Simulation summary

compound	space group	case	theory	result
Cr1 N3 Ti1 Zr1	I4mm	O substitutional on N (next to 4 Cr, 1 Ti and 1 Zr), 1 in every 15 substituted	PBEsol+DMFT	maximum long-time d-shell magnetic moment in the paramagnetic phase 2.644 μB; max. d-shell μ_inst 3.025 μB
Co3 Sc1 Ti2	P4/mmm	-	PBEsol+DMFT	maximum long-time d-shell magnetic moment in the paramagnetic phase 0.416 μB; max. d-shell μ_inst 1.620 μB
Ga1 Ni1 Ta1	P-62m	(10-10) face, 5.4 Å thick film	PBEsol+DMFT	maximum long-time d-shell magnetic moment in the paramagnetic phase 0.110 μB; max. d-shell μ_inst 1.050 μB; quasiparticle mass enhancement 1.103
F6 Pd1 Sn1	P-31c	Bi substitutional on Pd, 25% Bi doping	PBEsol+DMFT	maximum long-time d-shell magnetic moment in the paramagnetic phase 1.895 μB; max. d-shell μ_inst 1.922 μB